Computed values

At the r2SCAN level, monoclinic Pd7Cr3 (C2/m, monoclinic) shows a bulk modulus of 162 GPa.

At the r2SCAN level, orthorhombic PtF4 (Fdd2, orthorhombic) shows a bulk modulus of 42 GPa.

At the r2SCAN level, tetragonal Ga3Co4Sc (P4/mmm, tetragonal) shows a bulk modulus of 149 GPa.

According to r2SCAN, LuAlO3 (Imma) has a bulk modulus of 211 GPa.

At the r²SCAN+U level, Ti3V2O9 (C2/c) shows a bulk modulus of 219 GPa.

At the r2SCAN level, tetragonal ScY4Se5 (I4/mmm, tetragonal) shows a bulk modulus of 84 GPa.

At the r2SCAN level, monoclinic Cr2W5V5 (C2/m, monoclinic) shows a bulk modulus of 256 GPa.

According to r2SCAN, LaPdZn (P63/mmc) has a bulk modulus of 76 GPa.

At the r2SCAN level, Pd4Pt3Zn2 (C2/m) shows a bulk modulus of 198 GPa.

According to r²SCAN+rVV10, orthorhombic C4H4Li2O6 (C2221, orthorhombic) has a bulk modulus of 34 GPa.

At the r2SCAN level, rhombohedral Al4Pt2Cr (R-3m, rhombohedral) shows a bulk modulus of 157 GPa.

According to r2SCAN, cubic AlPtRuSc (F-43m, cubic) has a bulk modulus of 188 GPa.

At the r2SCAN level, tetragonal Pd3MgSr2Sb4 (P-4m2, tetragonal) shows a bulk modulus of 72 GPa.

At the r²SCAN+U level, monoclinic WCoMg2O6 (P21/c, monoclinic) shows a bulk modulus of 157 GPa.

At the r²SCAN+rVV10 level, triclinic C20H14N6PdS4 (P-1, triclinic) shows a bulk modulus of 14 GPa.

According to r2SCAN, kappa-CoMo4Zr9 has a bulk modulus of 135 GPa.